DFT results

r2SCAN+U predicts that ZnCo(PO4)(OH) (P-1) has an electric field gradient (EFG) Vzz at zinc nuclei of 6.85 ×10²¹ V/m², a Zn-site field-gradient asymmetry parameter of 0.60, a magnitude of the Zn quadrupole coupling constant of 20.2 MHz, a position of the highest-frequency peak in the zinc NQR spectrum of 5.71 MHz, an electric field gradient (EFG) Vzz at hydrogen nuclei of 3.82 ×10²¹ V/m² and a H-site field-gradient asymmetry parameter of 0.04. r2SCAN+U predicts that monoclinic Rb3Mn2PaO8 (C2, #5) has a NV (300 K) of 1.4e+20 cm^-3, an energy separation to the next valence band of the same spin of 0.23 eV and an energy separation between the spin-up and spin-down valence-band maxima of 1.65 eV. r²SCAN gives monoclinic Ni3Au2Zn4 (C2/m, #12) an E_f of -0.16 eV per atom. r²SCAN predicts that tetragonal Ca2Pt3CuSn4 (P-4m2, #115) has an imaginary part of the interband dielectric function at 0.5 eV of 72, an imaginary part of the interband dielectric function at 0.75 eV of 41, an imaginary part of the interband dielectric function at 1 eV of 26, an imaginary part of the interband dielectric function at 1.25 eV of 20, an imaginary part of the interband dielectric function at 1.5 eV of 18 and an imaginary part of the interband dielectric function at 2 eV of 13. r2SCAN+rVV10 predicts that monoclinic Tc2O3Cl4 (C2/m, #12) has a Fermi-level DOS projected onto Tc 4d orbitals (per eV per Tc atom) of 0.28, a Fermi-level DOS projected onto O 2p orbitals (per eV per O atom) of 0.11 and a Fermi-level DOS projected onto Cl 3p orbitals (per eV per Cl atom) of 0.020. r²SCAN predicts that hexagonal HoCo3B2 (P6/mmm, #191) has a R(450 nm) of 48 %, a R(550 nm) of 52 %, a R(633 nm) of 56 % and a R(650 nm) of 56 %. r2SCAN shifted to the HSE06 gap predicts that monoclinic ThTi2O6 (C2/c, #15) has a direct optical absorption onset E_onset at 1 μm⁻¹ of 5.06 eV, a calculated optical absorption onset relative to Eg of 0.15 eV, a direct optical absorption onset E_onset at 10 μm⁻¹ of 5.18 eV, an α at 589 nm (direct transitions only) of 0.00 per μm and an ideal solar cell efficiency for a 0.5 μm thick absorber with direct absorption only of 0.0 %. r²SCAN predicts that tetragonal SrAuSn3 (I4mm, #107) has a DOS at the Fermi level (SOC included) of 0.26 per eV per atom.